compound & system & method & remark & activation energy relative to the separately adsorbed reactants [eV] \\
\hline
elementary step CH$_{3}$C(C)C(CH)(CH$_{3}$)O* + O* → CH$_{3}$C(C)C(C)(CH$_{3}$)O* + OH* on Ru(0001) & - & RPBE//rev-vdW-DF2 & - & 1.49 \\
elementary step C$_{2}$H$_{5}$* + O* → CH$_{3}$CH* + OH* on W(110) & - & RPBE//rev-vdW-DF2 & - & 1.42 \\
Langmuir–Hinshelwood step HCl* + O* → OH* + Cl* on Al/Ni-terminated NiAl(110) & - & optB88-vdW//rev-vdW-DF2 & the same calculation in rev-vdW-DF2 missed its lab check; a lower minimum lies just before the saddle; the top lies below the separated reactants or products & -0.05 \\
formation of Ir(CH$_{3}$C(O)CC(CH$_{3}$)O)(acac)2* + OH* from Ir(acac)3* + O* over Ir(211) & acac: acetylacetonate & optB88-vdW//rev-vdW-DF2 & the same calculation in rev-vdW-DF2 missed its lab check & 1.24 \\
elementary step CH$_{3}$CH(CH)NCHCNC(CH$_{2}$)CH$_{2}$* + O* → CH$_{3}$CH(C)NCHCNC(CH$_{2}$)CH$_{2}$* + OH* on Ni(111) & - & optB88-vdW//rev-vdW-DF2 & the same calculation in rev-vdW-DF2 missed its lab check & 1.36 \\
the reaction CCHCHCHCHCC* + O* → CCHCHCCHCC* + OH* on Mo(110) & - & rev-vdW-DF2 & this method missed its lab check & 1.58 \\
TiF$_{4}$(ad) + H(ad) → TiF$_{3}$(ad) + HF(ad) on TiSi$_{2}$(021) (C49 phase, Si termination, a < c < b) & - & r2SCAN+rVV10//rev-vdW-DF2 & the same calculation in rev-vdW-DF2 missed its lab check; only an estimate, as no saddle converged & 1.84 \\
elementary reaction Ta(NH$_{2}$)Cl$_{3}$* + H* → Ta(NH$_{2}$)Cl$_{2}$* + HCl* on ε-TaN(10$\bar{1}$1) with N termination & - & r2SCAN+rVV10//rev-vdW-DF2 & the same calculation in rev-vdW-DF2 missed its lab check; the saddle is mainly another motion than the bond's breaking; a reactant or product has no intact minimum & 3.31 \\
surface reaction Si$_{2}$H$_{6}$(ads) + F(ads) → SiH$_{3}$SiH$_{2}$(ads) + HF(ads) on Si-terminated IrSi(011) (lattice parameters b < a < c) & - & RPBE//rev-vdW-DF2 & the path may rise further; only an estimate, as no saddle converged & 0.39 \\
conversion of ZnI* + H* to Zn* + HI* over the copper (111) surface & - & r2SCAN+rVV10//rev-vdW-DF2 & the same calculation in rev-vdW-DF2 missed its lab check; a lower minimum lies just before the saddle; only an estimate, as no saddle converged & 1.77 \\
*NH$_{3}$ + *Cl → *NH$_{2}$ + *HCl on MoSi$_{2}$(10$\bar{1}$1) (hexagonal, Si-terminated) & - & r2SCAN+rVV10//rev-vdW-DF2 & the same calculation in rev-vdW-DF2 missed its lab check; the barrier may be too low, as DFT didn't follow the whole path & 1.59 \\
the reaction HF* + O* → OH* + F* on Rh(211) & - & r2SCAN+rVV10//rev-vdW-DF2 & the same calculation in rev-vdW-DF2 missed its lab check; a lower minimum lies just before the saddle; the slab's lower magnetic state isn't used; the top lies below the separated reactants or products & -0.13 \\
the reaction NH3* + F* → NH2* + HF* on Al-terminated Al3Ta(110) & - & r2SCAN+rVV10//rev-vdW-DF2 & the same calculation in rev-vdW-DF2 missed its lab check; a lower minimum lies just before the saddle & 1.53 \\
WBr5* + SiI3* → WBr4* + SiBrI3* on tetragonal WSi2(112) (Si termination) & - & r2SCAN+rVV10//rev-vdW-DF2 & the same calculation in rev-vdW-DF2 missed its lab check; only an estimate, as no saddle converged & 1.13 \\
HI* + O* → OH* + I* on the silicon-terminated (111) surface of CoSi$_{2}$ & - & RPBE//rev-vdW-DF2 & - & 0.02 \\
the reaction Ru(acac)3* + H* → Ru(acac)2* + Hacac* on Al-terminated RuAl(100) & Hacac: acetylacetone (enol), acac: acetylacetonate & RPBE//rev-vdW-DF2 & the path may rise further; only an estimate, as no saddle converged & 0.23 \\